Compound  Symmetry  Method  Result
C9H12ClN  P-1  r2SCAN+rVV10  electrons per atom (filled shells, Cl 3p) 5.7; band centre from the valence band top (filled shells, Cl 3p) -0.18 eV
Tl3Se2F  C2/c  r2SCAN+rVV10  electrons per atom (filled shells, Tl 6s) 1.6; band centre from the valence band top (filled shells, Tl 6s) -4.66 eV; electrons per atom (filled shells, Tl 6p) 0.9; band centre from the valence band top (filled shells, Tl 6p) -3.15 eV; electrons per atom (filled shells, Se 4p) 4.4; band centre from the valence band top (filled shells, Se 4p) -1.85 eV